formula  space group  case  functional  computed band gap [eV]
calcium scandium copper germanide (CaScCu2Ge2)  P-3m1  -  AM05  0.00
C6H12O2  P-1  -  HSE06+D3  7.18
TaI3Br  C2/m  -  HSE06+D3(BJ)  0.86
HfGeSi2O8  Pm  -  evGW0@PBEsol  4.42
Al2GeSe  I-42d  biaxially strained by -1.6% in the (001) plane  PBEsol  0.99
ScRhGaAl4 intermetallic  P4/mmm  -  PBEsol+DMFT  0.00
TaCo intermetallic  Pnma  -  rSCAN  0.00
Zr3Ti2VNi2 intermetallic  C2  -  PBEsol+DMFT  0.00
ScRhPtSn intermetallic  I-4m2  biaxially strained by +4.5% in the (110) plane  MVS  0.00
InGeS3  C2/m  under 1 GPa  mBJ  1.33
C17H15NO4  P1  -  r2SCAN+D3(BJ)-ATM  2.67
CN2OSe2  P2_12_12_1  under 2 GPa  HSE06+D3(BJ)  1.54